S in place of N at the 180° domain wall on (10-10) in wurtzite AlN, the zigzag inversion boundary IDB*, charge +1, one defect per 93 Å² of wall by HSE06 on r2SCAN+rVV10 geometries (remark: not checked against measurements; a deeper place may be missing; uncorrected for its images' field, which can attract the wall) → E_bind (defect–wall, positive when attractive) 0.076 eV
silanol-terminated alpha-cristobalite SiO2 (101) surface, 4.9 OH nm⁻², all single silanols, etch step (*NH)2(*O)SiF + HF(g) + H2O(g) → (*NH)(*O)SiF2···*NH2 + H2O(g) (HF adding across the Si-N back bond, with H2O as the proton's relay; NH in place of two of the site's O neighbours), 1.63 nm² surface cell by ωB97M-V//r2SCAN+rVV10 with a CCSD(T) cluster correction (remark: not checked against measurements) → total binding energy of the two co-adsorbed molecules before reaction (negative if bound) -1.10 eV, reaction energy from the separated reactants to the separated products -0.25 eV, reaction energy with products still adsorbed, relative to the separated reactants -0.79 eV
amorphous phase of In-Ga-Zn-O with 1:3:6 cation stoichiometry, O atom (bonded to 2 Ga and 1 Zn; 2.77 Å from the defect) at an O vacancy (charge +2; the missing O was bonded to 2 Ga and 1 Zn; nearest metals Ga at 1.8 Å, Zn at 2.0 Å, Ga at 2.7 Å, Zn at 3.0 Å and Zn at 3.5 Å) by LAK on r2SCAN geometries (remark: such values missed their lab check; a learned potential made the glass; includes a lasting rearrangement of the glass) → ¹⁷O C_Q 5.57 MHz
AB-type thermal ALD of Rh on Rh(111) (A = CpRh(CO)2, B = O2), doses: 10 Pa for 2 s then 100 Pa for 10 s, with 5 s purges by a mean-field microkinetic model on rev-vdW-DF2 (worse than guessing on published processes) (remark: this model missed its lab check; the model has no sink for the precursor's carbon, so any that stays limits growth; no sign that the precursor is stable; rests on which adsorbates are assumed to crowd each other; the precursor may go on decomposing, so the real window may end far lower; the film may be impure) → maximum ALD window temperature in a 50–400 °C scan 400 °C